wurtzite-structure GaN containing 12.5 at.% calcium and 12.5 at.% tin relative to total cations, stress-free, one Ga36Ca6Sn6N48 SQS, homogeneous ferroelectric reversal along the path through the layered-hexagonal nonpolar reference / r2SCAN+rVV10 (remark: this method missed its lab check; real films switch at far lower fields) / theoretical intrinsic coercivity from the steepest slope of the polarization-reversal path, forward 31.7 MV/cm / intrinsic coercive field for backward switching, from the steepest slope of the energy path 31.1 MV/cm
polar orthorhombic (Pca21) ZrO2 with Ba on 3.12% of the cation sites and Nb on 6.25% of the cation sites, stress-free, one quasi-random Zr29Nb2BaO64 cell, uniform polarization reversal with oxygen crossing the cation planes, through Pbcm / r²SCAN (remark: the same calculation in r2SCAN+rVV10 missed its lab check; real films switch at far lower fields) / theoretical intrinsic coercivity from the steepest slope of the polarization-reversal path, forward 13.9 MV/cm / intrinsic coercive field for backward switching, from the steepest slope of the energy path 15.0 MV/cm
polar orthorhombic (Pca21) ZrO2 with Sc on 6.25% of the cation sites and H on 3.12% of the anion sites, stress-free, one quasi-random Zr30Sc2O62H2 cell, uniform polarization reversal with oxygen crossing the cation planes, through Pbcm / r²SCAN (remark: the same calculation in r2SCAN+rVV10 missed its lab check; real films switch at far lower fields) / theoretical intrinsic coercivity from the steepest slope of the polarization-reversal path, forward 14.0 MV/cm / intrinsic coercive field for backward switching, from the steepest slope of the energy path 14.0 MV/cm
wurtzite-structure AlN containing 25 at.% strontium and 25 at.% hafnium relative to total cations, stress-free, one Al24Sr12Hf12N48 SQS, homogeneous ferroelectric reversal along the path through the layered-hexagonal nonpolar reference / r2SCAN+rVV10 (remark: this method missed its lab check; real films switch at far lower fields) / theoretical intrinsic coercivity from the steepest slope of the polarization-reversal path, forward 32.8 MV/cm / intrinsic coercive field for backward switching, from the steepest slope of the energy path 20.7 MV/cm
ZrO2:Sn (Pca2₁, Sn on 6.25% of cation sites), biaxially strained (0%) (001) film, single Zr30Sn2O64 SQS, coherent polarization reversal through the tetragonal structure / r2SCAN+rVV10 (remark: this method missed its lab check; real films switch at far lower fields) / theoretical intrinsic coercivity from the steepest slope of the polarization-reversal path, forward 9.0 MV/cm / intrinsic coercive field for backward switching, from the steepest slope of the energy path 11.2 MV/cm
wurtzite-structure ZnO containing 4.17 at.% sodium and 4.17 at.% boron relative to total cations, stress-free, one Zn44Na2B2O48 SQS, homogeneous ferroelectric reversal along the path through the layered-hexagonal nonpolar reference / GGA-PBEsol (remark: the same calculation in r2SCAN+rVV10 missed its lab check; real films switch at far lower fields) / theoretical intrinsic coercivity from the steepest slope of the polarization-reversal path, forward 23.6 MV/cm / intrinsic coercive field for backward switching, from the steepest slope of the energy path 23.4 MV/cm
polar orthorhombic (Pca21) HfO2 with N on 3.12% of the anion sites and compensating vacancies on 1.56% of the O sites, (111) film, -2% biaxial strain, Hf32O61N2 supercell, uniform polarization reversal via the tetragonal phase / LDA (remark: the same calculation in r2SCAN+rVV10 missed its lab check; the tetragonal structure is distorted; real films switch at far lower fields) / theoretical intrinsic coercivity from the steepest slope of the polarization-reversal path, forward 13.8 MV/cm / intrinsic coercive field for backward switching, from the steepest slope of the energy path 9.2 MV/cm
polar o-Hf0.5Zr0.5O2 with 6.25% of the cations replaced by Lu and 1.56% of the O sites left vacant as compensation, (001) thin film, in-plane biaxial strain +2%, one Hf15Zr15Lu2O63 quasirandom supercell, homogeneous ferroelectric switching along the polar/spacer layer-exchange path / r²SCAN (remark: the same calculation in r2SCAN+rVV10 missed its lab check; real films switch at far lower fields) / theoretical intrinsic coercivity from the steepest slope of the polarization-reversal path, forward 30.8 MV/cm / intrinsic coercive field for backward switching, from the steepest slope of the energy path 24.4 MV/cm
wurtzite GaN doped with 25% Nd on the cation sites, stress-free, one Ga36Nd12N48 SQS, homogeneous ferroelectric reversal along the path through the layered-hexagonal nonpolar reference / r2SCAN+rVV10 (remark: this method missed its lab check; real films switch at far lower fields) / theoretical intrinsic coercivity from the steepest slope of the polarization-reversal path, forward 30.7 MV/cm / intrinsic coercive field for backward switching, from the steepest slope of the energy path 29.1 MV/cm
wurtzite-structure AlN containing 8.33 at.% indium and 8.33 at.% gadolinium relative to total cations, stress-free, one Al40In4Gd4N48 SQS, homogeneous ferroelectric reversal along the path through the layered-hexagonal nonpolar reference / GGA-PBEsol (remark: the same calculation in r2SCAN+rVV10 missed its lab check; real films switch at far lower fields) / theoretical intrinsic coercivity from the steepest slope of the polarization-reversal path, forward 28.2 MV/cm / intrinsic coercive field for backward switching, from the steepest slope of the energy path 27.8 MV/cm
polar o-HfO2 with 12.5% of the cations replaced by Ho and 3.12% of the O sites left vacant as compensation, fully relaxed at zero stress, one Hf28Ho4O62 special quasirandom structure, uniform switching path that exchanges the polar and spacer layers / LDA (remark: the same calculation in r2SCAN+rVV10 missed its lab check; real films switch at far lower fields) / theoretical intrinsic coercivity from the steepest slope of the polarization-reversal path, forward 8.1 MV/cm / intrinsic coercive field for backward switching, from the steepest slope of the energy path 3.3 MV/cm
polar o-ZrO2 with 6.25% of the cations replaced by Lu and 1.56% of the O sites left vacant as compensation, biaxially strained (0%) (111) film, single Zr30Lu2O63 SQS, coherent polarization reversal through the tetragonal structure / LDA (remark: the same calculation in r2SCAN+rVV10 missed its lab check; real films switch at far lower fields) / theoretical intrinsic coercivity from the steepest slope of the polarization-reversal path, forward 8.1 MV/cm / intrinsic coercive field for backward switching, from the steepest slope of the energy path 7.3 MV/cm
wurtzite-structure Zn0.67Mg0.33O with 12.5% cation-site occupancy by aluminum and 6.25% charge-compensating metal-site vacancies, stress-free, one Zn23Mg16Al6O48 SQS, homogeneous ferroelectric reversal along the path through the layered-hexagonal nonpolar reference / GGA-PBEsol (remark: the same calculation in r2SCAN+rVV10 missed its lab check; real films switch at far lower fields) / theoretical intrinsic coercivity from the steepest slope of the polarization-reversal path, forward 9.7 MV/cm / intrinsic coercive field for backward switching, from the steepest slope of the energy path 9.0 MV/cm
wurtzite-structure AlN with 6.25% cation-site occupancy by zirconium and 2.08% charge-compensating metal-site vacancies, (0001) film with ε_xx = ε_yy = +1% in the film plane, one Al44Zr3N48 SQS supercell, all dipoles reversed together via the layered hexagonal structure / r²SCAN (remark: the same calculation in r2SCAN+rVV10 missed its lab check; real films switch at far lower fields) / theoretical intrinsic coercivity from the steepest slope of the polarization-reversal path, forward 27.2 MV/cm / intrinsic coercive field for backward switching, from the steepest slope of the energy path 27.2 MV/cm
HfO2:Ce (Pca2₁, Ce on 12.5% of cation sites), (111) film, -2% biaxial strain, Hf28Ce4O64 SQS cell, homogeneous polarization switching via Pbcm with O crossing the cation planes / LDA (remark: the same calculation in r2SCAN+rVV10 missed its lab check; real films switch at far lower fields) / theoretical intrinsic coercivity from the steepest slope of the polarization-reversal path, forward 18.8 MV/cm / intrinsic coercive field for backward switching, from the steepest slope of the energy path 16.0 MV/cm
polar orthorhombic (Pca21) ZrO2 with Al on 3.12% of the cation sites and Cl on 1.56% of the anion sites, stress-free, one quasi-random Zr31AlO63Cl cell, uniform polarization reversal through the tetragonal structure / GGA-PBEsol (remark: the same calculation in r2SCAN+rVV10 missed its lab check; real films switch at far lower fields) / theoretical intrinsic coercivity from the steepest slope of the polarization-reversal path, forward 9.8 MV/cm / intrinsic coercive field for backward switching, from the steepest slope of the energy path 4.5 MV/cm
polar orthorhombic (Pca21) ZrO2 with Al on 3.12% of the cation sites and V on 3.12% of the cation sites, σ = 0, Zr30AlVO64 SQS (one configuration), homogeneous P reversal through Pbcm, O anions traversing the metal planes / LDA (remark: the same calculation in r2SCAN+rVV10 missed its lab check; real films switch at far lower fields) / theoretical intrinsic coercivity from the steepest slope of the polarization-reversal path, forward 12.9 MV/cm / intrinsic coercive field for backward switching, from the steepest slope of the energy path 13.3 MV/cm
polar orthorhombic (Pca21) HfO2 with Y on 6.25% of the cation sites and Nb on 6.25% of the cation sites, (001) film at -2% biaxial strain, one quasi-random Hf28Y2Nb2O64 cell, uniform polarization reversal with oxygen crossing the cation planes, through Pbcm / r²SCAN (remark: the same calculation in r2SCAN+rVV10 missed its lab check; real films switch at far lower fields) / theoretical intrinsic coercivity from the steepest slope of the polarization-reversal path, forward 20.8 MV/cm / intrinsic coercive field for backward switching, from the steepest slope of the energy path 21.3 MV/cm
polar o-Hf0.5Zr0.5O2 with 3.12% of the cations replaced by Sr and 1.56% of the O sites left vacant as compensation, (111) film, -3% biaxial strain, Zr16Hf15SrO63 SQS cell, homogeneous polarization switching via Pbcm with O crossing the cation planes / r²SCAN (remark: the same calculation in r2SCAN+rVV10 missed its lab check; real films switch at far lower fields) / theoretical intrinsic coercivity from the steepest slope of the polarization-reversal path, forward 15.7 MV/cm / intrinsic coercive field for backward switching, from the steepest slope of the energy path 19.0 MV/cm
polar orthorhombic (Pca21) Hf0.5Zr0.5O2 with Ge on 3.12% of the cation sites and Ce on 3.12% of the cation sites, fully relaxed at zero stress, one Hf15Zr15GeCeO64 special quasirandom structure, uniform switching path that exchanges the polar and spacer layers / GGA-PBEsol (remark: the same calculation in r2SCAN+rVV10 missed its lab check; another path to the same state is lower; real films switch at far lower fields) / theoretical intrinsic coercivity from the steepest slope of the polarization-reversal path, forward 14.3 MV/cm / intrinsic coercive field for backward switching, from the steepest slope of the energy path 13.9 MV/cm
wurtzite GaN with Ca on 8.33% of the cation sites and Hf on 8.33% of the cation sites, (0001) film at 0% biaxial strain, one quasi-random Ga40Ca4Hf4N48 cell, uniform polarization reversal through the layered hexagonal structure / LDA (remark: the same calculation in r2SCAN+rVV10 missed its lab check; real films switch at far lower fields) / theoretical intrinsic coercivity from the steepest slope of the polarization-reversal path, forward 35.1 MV/cm / intrinsic coercive field for backward switching, from the steepest slope of the energy path 34.0 MV/cm
polar o-HfO2 with 6.25% of the cations replaced by Sc and 1.56% of the O sites left vacant as compensation, (001) film, +3% biaxial strain, Hf30Sc2O63 SQS cell, homogeneous polarization switching via Pbcm with O crossing the cation planes / GGA-PBEsol (remark: the same calculation in r2SCAN+rVV10 missed its lab check; real films switch at far lower fields) / theoretical intrinsic coercivity from the steepest slope of the polarization-reversal path, forward 17.2 MV/cm / intrinsic coercive field for backward switching, from the steepest slope of the energy path 17.0 MV/cm
polar orthorhombic (Pca21) ZrO2 with La on 6.25% of the cation sites and F on 3.12% of the anion sites, stress-free, one quasi-random Zr30La2O62F2 cell, uniform polarization reversal with oxygen crossing the cation planes, through Pbcm / GGA-PBEsol (remark: the same calculation in r2SCAN+rVV10 missed its lab check; real films switch at far lower fields) / theoretical intrinsic coercivity from the steepest slope of the polarization-reversal path, forward 14.7 MV/cm / intrinsic coercive field for backward switching, from the steepest slope of the energy path 14.0 MV/cm
polar orthorhombic (Pca21) ZrO2 with La on 6.25% of the cation sites and Nb on 6.25% of the cation sites, (001) film, +2% biaxial strain, Zr28La2Nb2O64 SQS cell, homogeneous polarization switching via Pbcm with O crossing the cation planes / GGA-PBEsol (remark: the same calculation in r2SCAN+rVV10 missed its lab check; real films switch at far lower fields) / theoretical intrinsic coercivity from the steepest slope of the polarization-reversal path, forward 13.8 MV/cm / intrinsic coercive field for backward switching, from the steepest slope of the energy path 13.8 MV/cm